Computed values

Nb at the Σ7 (0001) twist grain boundary in hcp Ru, one solute atom per 1.33 nm²
functional: DFT-r2SCAN
remark: this method missed its lab check
segregation energy from a substitutional site in bulk Ru (negative if bound) (most stable site): -0.35 eV